[r²SCAN shifted to the HSE06 gap] Y3ONSe2 (space group C2/m, monoclinic): refractive index (589 nm, 41° from c) = 2.49, refractive index at 589 nm for light polarized at 49° to a = 2.55, refractive index n_b at 589 nm = 2.56